Simulation summary

Task: estimate the PET-OMat-S+D3(BJ) (machine-learned potential) result for a palladium-on-gold substitution (PdAu) in LiAuP2 in Cc, #9 (substituted fraction x = 1/10).
Answer: ΔE_sub -0.08 eV

Task: estimate the MACE-MPA-0 (machine-learned potential) result for a hafnium-on-tantalum substitution (HfTa) in ordered Ta0.5Nb0.5Ru3 in I4/mmm, #139 (substituted fraction x = 1/4).
Answer: ΔE_sub -0.12 eV